First-principles data

When Fd-3m MgRh<sub>2</sub>O<sub>4</sub>(100) covered by Fm-3m PbSe(100) is calculated with r²SCAN+rVV10 with HSE06 band edges, the VBO (PbSe − MgRh<sub>2</sub>O<sub>4</sub>) is 0.86 eV.

When crystalline Zr3TiN4 on amorphous HfO2 with 7 O/nm² between them is calculated with r2SCAN (remark: a learned potential made the glass; this method failed its lab check), the gate electrode EWF is 4.361 eV.

When the P6/mmm YCo<sub>5</sub>(10-10)/P6<sub>3</sub>/mmc Pt<sub>2</sub>Si<sub>3</sub>(0001) interface is calculated with r²SCAN+rVV10, the work of separation is 3.54 J m-2, the shortest interatomic distance across the interface is 2.25 angstrom and the work function of YCo<sub>5</sub> minus that of Pt<sub>2</sub>Si<sub>3</sub> is 0.52 eV.

We ran r²SCAN+rVV10 with HSE06 band edges on a vertical MgPSe<sub>3</sub>/BiOI heterostructure of monolayers and found that its CBO (MgPSe<sub>3</sub> − BiOI) is 1.221 eV.

When the interface of MgSe<sub>0.125</sub>S<sub>0.875</sub> with Al<sub>0.25</sub>In<sub>0.75</sub>P grown on Ge(110) is calculated with HSE06+SOC, the VBO (MgSe0.125S0.875 − Al0.25In0.75P) is -1.917 eV, the calculated energy gap of MgSe0.125S0.875 is 4.235 eV and the calculated energy gap of Al0.25In0.75P is 1.922 eV.

We ran r2SCAN on NbPt<sub>2</sub> deposited on AlGaN<sub>2</sub>(0001) and found that its interface energy is 1.80 J m-2.

When Fm-3m CaF2(111) on monolayer WSe2 is calculated with r²SCAN+rVV10 (remark: this method missed its lab check), the high-frequency relative permittivity ε<sub>∞</sub> of the film normal to the interface is 2.21.

When the Pm-3m RuAl(110)/F-43m CdS(110) interface is calculated with r²SCAN+rVV10 (remark: this method failed a lab check: work of separation), the work of separation is 1.82 J m-2.

We ran r²SCAN with HSE06 band edges on V<sub>2</sub>B<sub>3</sub> deposited on Si(110) (remark: this method failed its lab check) and found that its barrier height Φ<sub>Bn</sub> is 0.58 eV and its barrier height Φ<sub>Bp</sub> is 0.54 eV.

We ran r²SCAN+rVV10 on Pnma YF3(101) on P21/c GeS2(001) and found that its work of separation is 0.25 J m-2, its shortest interatomic distance across the interface is 2.72 angstrom and its interfacial dipole is 0.16 eV.

We ran r²SCAN+rVV10 on the Fm-3m Pd(111)/Fd-3m Lu<sub>2</sub>Sn<sub>2</sub>O<sub>7</sub>(110) interface (remark: this method failed a lab check: work of separation) and found that its work of separation is 1.17 J m-2.

We ran r2SCAN on a crystalline AlW gate on ZrO<sub>2</sub>, with 7 O/nm² at the interface (remark: a learned potential made the glass) and found that its vacuum work function of the electrode cleaved from the insulator is 5.079 eV and its work per unit area to separate the interface without relaxation is 3.095 J m-2.

We ran r²SCAN with hybrid band edges on amorphous Ge0.8Sc0.2O1.9 on 4H-SiC (remark: a learned potential made the glass; this method failed a lab check: barrier for electrons) and found that its conduction band offset (Ge<sub>0.8</sub>Sc<sub>0.2</sub>O<sub>1.9</sub> relative to 4H-SiC) is -0.097 eV.

We ran r²SCAN with HSE06 band edges on crystalline W3Ru on amorphous Al2O3 (remark: a learned potential made the glass; doubtful) and found that its barrier height Φ<sub>Bp</sub> is 3.942 eV.

We ran r²SCAN+rVV10 with HSE06 band edges on Pnma FeB(110) on a Fm-3m MnO(100) substrate (remark: this method failed a lab check: a barrier's change between two metals on one substrate) and found that its barrier height Φ<sub>Bn</sub> is 1.27 eV and its barrier height Φ<sub>Bp</sub> is 1.74 eV.

We ran r²SCAN+rVV10 on the Fm-3m Pd(111)/P6<sub>3</sub>/mmc WSe<sub>2</sub>(0001) interface (remark: this method failed a lab check: work of separation) and found that its work of separation is 1.28 J m-2.

When the interface of KNb0.25Ta0.75O3 with Pb0.5Sr0.5SnO3 grown on Pb0.5Sr0.5SnO3(001) is calculated with a dielectric-dependent hybrid+SOC, the VBO (KNb0.25Ta0.75O3 − Pb0.5Sr0.5SnO3) is -0.363 eV, the calculated energy gap of KNb0.25Ta0.75O3 is 3.306 eV and the calculated energy gap of Pb0.5Sr0.5SnO3 is 3.290 eV.

We ran r²SCAN+rVV10 on the Pm-3m PrHg(110)/Cmcm AgCuS(010) interface and found that its shortest interatomic distance across the interface is 2.66 angstrom and its interfacial dipole is -1.83 eV.

When YGa<sub>2</sub> deposited on β-Ga<sub>2</sub>O<sub>3</sub>(100) is calculated with r2SCAN, the interface energy is -2.37 J m-2.

When Pnma ZrPtGe(100) on a F-43m ZnSe(100) substrate is calculated with r²SCAN+rVV10 with HSE06 band edges (remark: this method failed a lab check: a barrier's change between two metals on one substrate), the barrier height Φ<sub>Bn</sub> is 0.42 eV and the barrier height Φ<sub>Bp</sub> is 1.92 eV.

We ran r²SCAN+rVV10 on the Imma Zn<sub>2</sub>SnO<sub>4</sub>(101) [spinel (111)]/P-3m1 Hf<sub>2</sub>N<sub>2</sub>S(0001) interface and found that its work of separation is 1.60 J m-2, its shortest interatomic distance across the interface is 1.87 angstrom and its interfacial dipole is -1.79 eV.

We ran r²SCAN+rVV10 on Fm-3m NbN(100) on Fm-3m LiF(100) (remark: this method failed a lab check: work of separation) and found that its work of separation is 0.44 J m-2.

We ran r²SCAN+rVV10 on the Pnma YScO<sub>3</sub>(110)/P4/mmm TiAl(101) interface (remark: this method missed its lab check) and found that its out-of-plane static permittivity of the film's bulk crystal is 24.8 and its optical dielectric constant of the film's bulk crystal along the film normal is 4.36.

We ran r²SCAN+rVV10 with HSE06 band edges on Pnma La2TiO5(010) on Ibam SiSe2(110) and found that its VBO (La<sub>2</sub>TiO<sub>5</sub> − SiSe<sub>2</sub>) is -0.08 eV and its CBO (La<sub>2</sub>TiO<sub>5</sub> − SiSe<sub>2</sub>) is 2.36 eV.